Simulation summary

Al2O3 (amorphous, 7.2 surface OH per nm²), C atom (in a molecule with no bond to the surface; bonded to 3 H and Pt; one of 3 alike) of intact adsorbed Pt(MeCp)Me3, surface concentration Γ = 0.90 nm⁻²
functional: r2SCAN ΔSCF on r2SCAN+rVV10 geometries
remark: not checked against measurements; one small patch, and a learned potential made the glass; the surface is metastable, as it has a lower form
core-level C 1s binding-energy shift (relative to C bonded to 3 H and Pt in gaseous Pt(MeCp)Me3): -0.55 eV
initial-state part of the C 1s shift (relative to C bonded to 3 H and Pt in gaseous Pt(MeCp)Me3): 0.10 eV
final-state (screening) part of the C 1s shift (relative to C bonded to 3 H and Pt in gaseous Pt(MeCp)Me3): -0.65 eV

bare Cu(111) surface, C atom (in a molecule with no bond to the surface; bonded to H and 2 C; one of 2 alike) of intact adsorbed pyrrole, surface concentration Γ = 1.14 nm⁻²
functional: r2SCAN ΔSCF on r2SCAN+rVV10 geometries
remark: not checked against measurements; a charge-transfer final state, so the main line may lie higher
core-level C 1s binding-energy shift (relative to C bonded to H and 2 C in gaseous pyrrole, after adding the adsorbate-free surface's work function): -0.43 eV
final-state (screening) part of the C 1s shift (relative to C bonded to H and 2 C in gaseous pyrrole, after adding the adsorbate-free surface's work function): -2.56 eV

bare Pt(111) surface, C atom (in C3NiO3; bonded to O and Ni) of the adsorbed product of the step Ni(CO)4 → Ni(CO)3* + CO*, surface concentration Γ = 0.94 nm⁻²
functional: PBEsol ΔSCF on r2SCAN+rVV10 geometries
remark: not checked against measurements; the program warned about the relaxation's electronic state; the product may have lower forms
C 1s CLS with the bare substrate's work function added, vs. gaseous Ni(CO)4 (C site bonded to O and Ni): -2.11 eV

O-covered Ir(111) (0.25 ML, fcc sites, 2×2), C atom (bonded to 2 H, N and C; C-N 1.47 Å, C-C 1.52 Å) of intact adsorbed SiH3(NEt2), surface concentration Γ = 0.98 nm⁻²
functional: PBEsol ΔSCF on r2SCAN+rVV10 geometries
remark: not checked against measurements; at best metastable, as a reacted form is lower
core-level C 1s binding-energy shift (relative to C bonded to 2 H, N and C in gaseous SiH3(NEt2), after adding the adsorbate-free surface's work function): -0.03 eV

chlorine-passivated Si0.5Ge0.5(100)-2×1 surface (one Cl on each dimer atom), C atom (in C5H5; bonded to 2 C, and to Si of the surface) of reacted MgCp2 (turned into C10H10ClMg (with Cl from the slab, on Cl and Si)), surface concentration Γ = 0.82 nm⁻²
functional: r2SCAN ΔSCF on r2SCAN+rVV10 geometries
remark: not checked against measurements; one random arrangement of the alloy; other products may be lower; less sure, as electrons probably drifted into a level that the hole pulls down
C 1s CLS (zero at C attached to H, 2 C and Mg in gas-phase Mg(Cp)2): -0.72 eV
carbon 1s shift, final-state (screening) part, relative to C bonded to H, 2 C and Mg in gaseous magnesocene: -2.19 eV

bare (100) face of TiN, C atom (in C4H10N; bonded to 2 H, N and C; one of 2 alike) of the adsorbed product of the step SiH2(NEt2)2 → SiH2(NEt2)* + NEt2*, surface concentration Γ = 0.86 nm⁻²
functional: RPBE ΔSCF on r2SCAN+rVV10 geometries
remark: not checked against measurements; the program warned about the relaxation's electronic state; the product may have lower forms; the hole is probably overscreened in this small cell
core-level C 1s binding-energy shift (relative to C bonded to 2 H, N and C in gaseous SiH2(NEt2)2, after adding the adsorbate-free surface's work function): -2.21 eV

pristine β-Si3N4(0001), C atom (bonded to 3 F and C; one of 2 alike) of intact adsorbed hexafluoroacetylacetone (enol), surface concentration Γ = 0.67 nm⁻²
functional: r2SCAN ΔSCF on r2SCAN+rVV10 geometries
remark: not checked against measurements; the surface is metastable, as it has a lower form; at best metastable, as a reacted form is lower
ΔBE(C 1s) relative to the C bonded to 3 F and C in gaseous hfacH, average of 2 such atoms: -1.33 eV
initial-state part of the C 1s shift (relative to C bonded to 3 F and C in gaseous Hhfac, a mean over 2 such atoms): -0.09 eV
final-state (screening) part of the C 1s shift (relative to C bonded to 3 F and C in gaseous Hhfac, a mean over 2 such atoms): -1.24 eV

silanol-terminated SiO2 (α-cristobalite, (101) face) with 4.9 single ≡Si–OH sites per nm², C atom (in a molecule with no bond to the surface; bonded to 2 H, N and C; one of 4 alike) of intact adsorbed Zr(NEtMe)4, surface concentration Γ = 0.61 nm⁻²
functional: PBEsol ΔSCF on r2SCAN+rVV10 geometries
remark: not checked against measurements; at best metastable, as a reacted form is lower
C 1s binding energy shift relative to the C bonded to 2 H, N and C in Zr(NEtMe)4 vapor: 0.14 eV

SiO2 on the {0001} faces of 4H-SiC, C atom (bonded to 1 H at 1.09 Å and 3 Si at 1.86 to 1.87 Å; bonded to the added H; 3.9 Å into the 4H-SiC from the interface at the Si face (0001) of 4H-SiC) at a Si vacancy with added 2 H (charge 0; 3.0 Å into the 4H-SiC from the interface at the Si face (0001) of 4H-SiC) in a stack
functional: HSE06 ΔSCF
remark: atoms' shifts narrowly missed their lab check; one small model of the interface
C 1s BE shift vs. the same atom without the defect: 0.01 eV

clean monoclinic HfO2(-111) surface, C atom (bonded to H, C and 2 Co) of intact adsorbed dicobalt hexacarbonyl tert-butylacetylene, surface concentration Γ = 0.76 nm⁻²
functional: PBEsol ΔSCF on r2SCAN+rVV10 geometries
remark: not checked against measurements; at best metastable, as a reacted form is lower
core-level C 1s binding-energy shift (relative to C bonded to H, C and 2 Co in gaseous CCTBA): -1.35 eV

dimerized Si(100) (2×1) fully covered by OH/H pairs, one per dimer, with the OH groups in line along one side of the row, C atom (in C16H41HfN4; bonded to 3 H and C; one of 8 alike) of reacted Hf(NEt2)4 (turned into C16H41HfN4 (with H from the slab, on O)), surface concentration Γ = 0.42 nm⁻²
functional: HSE06 ΔSCF on r2SCAN+rVV10 geometries
remark: not checked against measurements; the surface is metastable, as it has a lower form; other products may be lower
core-level C 1s binding-energy shift (relative to C bonded to 3 H and C in gaseous Hf(NEt2)4): -0.42 eV

amorphous InGaZnO4 with 6.9 OH per nm², C atom (in C6H16HfN2; bonded to 3 H and N; one of 2 alike) of the adsorbed product of the step O-H* + O-Hf(NEtMe)3* → (O)2Hf(NEtMe)2* + HNEtMe (earlier: Hf(NEtMe)4 binds at O-H and loses NEtMe as HNEtMe), coverage 0.86 per nm²
functional: PBEsol ΔSCF on r2SCAN+rVV10 geometries
remark: not checked against measurements; one small patch, and a learned potential made the glass; the surface is metastable, as it has a lower form; the product may have lower forms
core-level C 1s binding-energy shift relative to C bonded to 3 H and N in gaseous Hf(NEtMe)4, a mean over 4 such atoms: -0.03 eV

(0001) face of ruthenium with 25% of its hcp hollows filled by oxygen in a 2×2 superstructure, C atom (in C6H8Ru; bonded to H, 2 C and Ru; one of 4 alike) of reacted (benzene)(1,3-cyclohexadiene)ruthenium (split into C6H8Ru (on O and Ru) and C6H6 (with no bond to the surface)), surface concentration Γ = 0.99 nm⁻²
functional: PBEsol ΔSCF on r2SCAN+rVV10 geometries
remark: not checked against measurements; other products may be lower
core-level C 1s binding-energy shift (relative to C bonded to H, 2 C and Ru in gaseous Ru(C6H6)(chd), a mean over 4 such atoms, after adding the adsorbate-free surface's work function): -0.19 eV

bare Mo(110) surface, C atom (in C2H6N; bonded to 3 H and N; one of 2 alike) of the adsorbed product of the step Ti(NMe2)4 → Ti(NMe2)3* + NMe2*, surface concentration Γ = 0.89 nm⁻²
functional: r2SCAN ΔSCF on r2SCAN+rVV10 geometries
remark: not checked against measurements; the product may have lower forms
core-level C 1s binding-energy shift (relative to C bonded to 3 H and N in gaseous Ti(NMe2)4, a mean over 8 such atoms, after adding the adsorbate-free surface's work function): -0.71 eV
initial-state part of the C 1s shift (relative to C bonded to 3 H and N in gaseous Ti(NMe2)4, a mean over 8 such atoms, after adding the adsorbate-free surface's work function): 1.62 eV
final-state (screening) part of the C 1s shift (relative to C bonded to 3 H and N in gaseous Ti(NMe2)4, a mean over 8 such atoms, after adding the adsorbate-free surface's work function): -2.33 eV

bare Co(0001), C atom (bonded to H and 2 C, and to 3 Co of the surface) of intact adsorbed CoCp2, coverage 1.19 per nm²
functional: RPBE ΔSCF on r2SCAN+rVV10 geometries
remark: not checked against measurements; partly dissociated, with a bond stretched by over 18%; at best metastable, as a reacted form is lower
XPS chemical shift of C 1s vs. C bonded to 4 H in CH4(g) (adsorbate-free surface work function added): -1.49 eV

bare Ta(110) surface, C atom (in C2H6Ga; bonded to 3 H and Ga) of the adsorbed product of the step GaMe3 → GaMe2* + Me*, surface concentration Γ = 0.81 nm⁻²
functional: RPBE ΔSCF on r2SCAN+rVV10 geometries
remark: not checked against measurements; the product may have lower forms
work-function-corrected C 1s BE shift (adsorbate-free surface Φ added) relative to C coordinated to 3 H and one Ga in trimethylgallium (TMG) vapor: -1.24 eV

4H-SiC, beryllium at the carbon position (BeC), 4H polytype, charge +2, on the C site with 4 Si at 1.89 Å, atom: C with 1 Be at 1.84 Å and 4 Si at 1.89 to 1.93 Å, 1.8 Å from the defect
functional: PBEsol ΔSCF on r2SCAN geometries
remark: such values missed their lab check
C 1s XPS chemical shift vs. the equivalent site in the defect-free crystal: 1.33 eV
C 1s core-level shift with respect to the site-averaged pristine bulk value: 1.30 eV

hydroxylated (-111) surface of monoclinic ZrO2 with 4.5 bridging OH groups per nm², C atom (bonded to 3 H and N; one of 8 alike) of intact adsorbed Ti(NMe2)4, surface concentration Γ = 0.75 nm⁻²
functional: HSE06 ΔSCF on r2SCAN+rVV10 geometries
remark: not checked against measurements; a bond of the surface opens
C 1s core-level shift referenced to C with 3 H neighbours and one N neighbour in Ti(NMe2)4 vapour, averaged over 8 such atoms: -0.85 eV

bare cubic TaN(100), distorted, C atom (bonded to H and 2 C, and to Ta of the surface) of intact adsorbed Pt(MeCp)Me3, coverage 0.65 per nm²
functional: RPBE ΔSCF on r2SCAN+rVV10 geometries
remark: not checked against measurements; the thin slab distorts; the surface is metastable, as it has a lower form; partly dissociated, with a bond stretched by over 18%; the slab is probably too thin, so it may be 0.4 eV off
core-level C 1s binding-energy shift (relative to C bonded to H, 2 C and Pt in gaseous Pt(MeCp)Me3, 1.41, 1.43 and 2.33 Å from its heavy neighbours, after adding the adsorbate-free surface's work function): -2.87 eV

C (Fd-3m), B on C's site next to Mg on C's site, charge -1, atom: C with 1 B at 1.52 Å, 3 C at 1.54 to 1.57 Å and 1 Mg at 2.40 Å, 1.5 Å from the defect
functional: PBEsol ΔSCF on r2SCAN geometries
remark: such values missed their lab check; one k-point can split like atoms by about 0.3 eV
C 1s core-electron binding energy shift (ΔCEBE) relative to the pristine lattice: -0.98 eV

bare (10-10) face of AlN, C atom (in C4H10Al; bonded to 2 H, C and Al) of reacted AlEt3 (split into C4H10Al (on Al and N) and C2H5 (on Al)), surface concentration Γ = 1.08 nm⁻²
functional: HSE06 ΔSCF on r2SCAN+rVV10 geometries
remark: not checked against measurements; other products may be lower
C 1s binding energy shift relative to C bonded to 2 H, C and Al in gas-phase triethylaluminum: -0.35 eV

hydroxylated wz-ZnO(0001) (5.6 μ-OH nm⁻²), C atom (in C4H12GaN2; bonded to 3 H and N; C-N 1.44 Å; one of 2 alike) of the adsorbed product of the step O-H* + Ga(NMe2)3 → O-Ga(NMe2)2* + HNMe2, surface concentration Γ = 0.92 nm⁻²
functional: r2SCAN ΔSCF on r2SCAN+rVV10 geometries
remark: not checked against measurements; the slab has an unscreened polarization field; the product may have lower forms
core-level C 1s binding-energy shift (relative to C bonded to 3 H and N in gaseous Ga(NMe2)3): -2.57 eV
initial-state part of the C 1s shift (relative to C bonded to 3 H and N in gaseous Ga(NMe2)3): -1.77 eV
final-state (screening) part of the C 1s shift (relative to C bonded to 3 H and N in gaseous Ga(NMe2)3): -0.80 eV

anatase TiO2(001) hydroxylated to 4.7 terminal OH groups/nm², C atom (in C11H19O2Ti; bonded to 3 C and Ti; one of 5 alike) of the adsorbed product of the step O-Ti(C5Me5)(OMe)2* + H2O → O-Ti(C5Me5)(OH)(OMe)* + MeOH (earlier: Ti(C5Me5)(OMe)3 binds at O-H and loses OMe as MeOH), surface concentration Γ = 0.78 nm⁻²
functional: HSE06 ΔSCF on r2SCAN+rVV10 geometries
remark: not checked against measurements; the real surface's full reconstruction is left out; the product may have lower forms
core-level C 1s binding-energy shift (relative to C bonded to 3 C and Ti in gaseous Ti(C5Me5)(OMe)3): 0.84 eV

(OH + H)/GaAs(110) (one Ga-OH bond per top Ga, one As-H bond per top As), C atom (in C2H5Zn; bonded to 3 H and C) of the adsorbed product of the step O-H* + ZnEt2 → O-ZnEt* + C2H6, surface concentration Γ = 0.74 nm⁻²
functional: r2SCAN ΔSCF on r2SCAN+rVV10 geometries
remark: not checked against measurements; the surface is metastable, as it has a lower form; the product may have lower forms
ΔBE(C 1s) relative to the C bonded to 3 H and C in gaseous diethylzinc: -1.13 eV
initial-state part of the C 1s shift (relative to C bonded to 3 H and C in gaseous ZnEt2): 0.23 eV
final-state contribution to the C 1s core-level binding-energy shift relative to C bonded to 3 H and C in gas-phase ZnEt2: -1.36 eV

bare W(110) surface, C atom (in C11H10Co2O5; bonded to O and Co, and to 4 W of the surface) of the adsorbed product of the step CCTBA → CO* + C11H10Co2O5* (CCTBA dissociates at its Co-C bond), surface concentration Γ = 0.88 nm⁻²
functional: RPBE ΔSCF on r2SCAN+rVV10 geometries
remark: not checked against measurements; the product may have lower forms
core-level C 1s binding-energy shift (relative to C bonded to O and Co in gaseous CCTBA, a mean over 6 such atoms, after adding the adsorbate-free surface's work function): -3.65 eV

bare Ti(0001), C atom (in C6H12NSi2; bonded to H and Si, and to 3 Ti of the surface; one of 3 alike) of reacted SiMe3(NHSiMe3) (split into C6H12NSi2 (on Ti) and 7 × H (on Ti)), coverage 0.84 per nm²
functional: RPBE ΔSCF on r2SCAN+rVV10 geometries
remark: not checked against measurements; other products may be lower
core-level C 1s binding-energy shift (relative to C bonded to 3 H and Si in gaseous SiMe3(NHSiMe3), after adding the adsorbate-free surface's work function): -2.86 eV

clean (010)-oriented NiSi surface (Pnma convention, b shorter than a and c), C atom (bonded to 2 H and 2 C; one of 2 alike) of intact adsorbed BuSH, surface concentration Γ = 0.89 nm⁻²
functional: PBEsol ΔSCF on r2SCAN+rVV10 geometries
remark: not checked against measurements; the thin slab distorts; the surface is metastable, as it has a lower form; at best metastable, as a reacted form is lower; the hole is probably overscreened in this small cell
core-level C 1s binding-energy shift (relative to C bonded to 2 H and 2 C in gaseous BuSH, the lower in binding energy of 2 such, after adding the adsorbate-free surface's work function): -0.95 eV

bare (111) face of Cu2O, C atom (bonded to O and Mo, and to O and 2 Cu of the surface) of intact adsorbed Mo(CO)6, surface concentration Γ = 0.81 nm⁻²
functional: r2SCAN ΔSCF on r2SCAN+rVV10 geometries
remark: not checked against measurements; another termination may be more stable; the surface is metastable, as it has a lower form; partly dissociated, with a bond stretched by over 18%; includes a rearrangement of the slab; a bond of the surface opens; less sure, as electrons probably drifted into a level that the hole pulls down
core-level C 1s binding-energy shift relative to C bonded to O and Mo in gaseous hexacarbonylmolybdenum: -1.16 eV
final-state (screening) part of the C 1s shift (relative to C bonded to O and Mo in gaseous hexacarbonylmolybdenum): -2.34 eV

bare Pd(111) surface, C atom (in C5MoO5; bonded to O, and to 3 Pd of the surface) of reacted Mo(CO)6 (split into C5MoO5 (on Pd) and CO (on Pd)), surface concentration Γ = 0.95 nm⁻²
functional: RPBE ΔSCF on r2SCAN+rVV10 geometries
remark: not checked against measurements; other products may be lower
C 1s core-level shift (work function of the adsorbate-free surface added) with respect to C bound to O and Mo in gaseous molybdenum hexacarbonyl: -2.43 eV

dimerized Ge(100) (2×1) fully covered by OH/H pairs, one per dimer, with the OH groups in line along one side of the row, C atom (in C8H24N4Ta; bonded to 3 H and N; one of 8 alike) of the adsorbed product of the step O-H* + Ta(NMe2)5 → O-Ta(NMe2)4* + HNMe2, surface concentration Γ = 0.78 nm⁻²
functional: HSE06 ΔSCF on r2SCAN+rVV10 geometries
remark: not checked against measurements; the product may have lower forms
C 1s core-level shift referenced to C with 3 H neighbours and one N neighbour in Ta(NMe2)5 vapour: -0.46 eV

pristine β-Ga2O3(010), C atom (in C4H10AlO; bonded to 3 H and C; 3.2 Å above the adsorbate-free surface's top heavy atom) of reacted AlMe2(OiPr) (split into C4H10AlO (on Ga and O) and CH3 (on Ga)), surface concentration Γ = 0.73 nm⁻²
functional: r2SCAN ΔSCF on r2SCAN+rVV10 geometries
remark: not checked against measurements; the surface is metastable, as it has a lower form; other products may be lower
carbon 1s core-electron binding energy shift (ΔCEBE) relative to C bonded to 3 H and one C in gaseous (CH3)2AlOCH(CH3)2: -0.35 eV
initial-state part of the C 1s shift (relative to C bonded to 3 H and C in gaseous AlMe2(OiPr)): 0.60 eV
ΔEFS, final-state contribution to the C 1s BE shift relative to C bonded to 3 H and C in gaseous DMAI: -0.95 eV

(0001) face of hexagonal-phase La2O3 after hydroxylation, with OH at an areal density of 10.0 nm⁻², C atom (bonded to O and 2 C) of intact adsorbed hexafluoroacetylacetone (enol), surface concentration Γ = 0.83 nm⁻²
functional: PBEsol ΔSCF on r2SCAN+rVV10 geometries
remark: not checked against measurements; one of several forms of this termination; the surface is metastable, as it has a lower form; a bond of the surface opens; a little less sure, as it converged slowly
chemical shift in C 1s binding energy against C bonded to O and 2 C in gaseous 1,1,1,5,5,5-hexafluoro-2,4-pentanedione (bonds of 1.31, 1.36 and 1.52 Å to heavy atoms): -3.98 eV